Computed values

At the PBE0-D3(BJ)/SMD//B3LYP-D4 level, HF-induced splitting of Sc(OH)$_{2}$(H$_{2}$O)-NHSc(OH)$_{2}$(H$_{2}$O) (ScN model cluster) at its Sc–N bond under aqueous conditions (3 additional explicit water molecules, 1 M etchant, pathway in which the metal first binds the incoming group) (remark: this method missed its lab check; the metal has fewer neighbors than in many solids, so may react far more easily than its film; the metal may hold too few waters; ωB97M-V's barriers on metals are below measured ones; forms with a further bridge, which can be much lower, were left out) shows a ΔG‡(25 °C, largest rise from reactants or any earlier minimum) of 52.6 kJ/mol and a log10(k$_{Eyring}$/s⁻¹) per bond at 25 °C with 1 mol/L etchant of 3.6.